{"compound": "Si: silicon with 2 Si added, structure 07bc60", "method": "PBEsol", "relative energy (starting structure = 0) [eV]": -1.71}